Task: estimate the r2SCAN meta-GGA result for the Mg-La-Sn compound Mg₂La₃Sn (Cmmm, no. 65) (uniaxial strain ∥ [010]: +2.4%, transverse dimensions constant).
Answer: mean distance to the nearest neighbour 3.426 Å, shortest distance from La to its first shell of neighbours 3.412 Å and longest distance from La to its first shell of neighbours 4.018 Å

Q: What does r2SCAN meta-GGA give for AuSnP (gold tin phosphide) (C2, no. 5) (lattice fixed to that of AuSnAs)?
A: The mean distance to the nearest neighbour is 2.466 Å and the mean distance from the P site to its 4 nearest neighbours is 2.476 Å.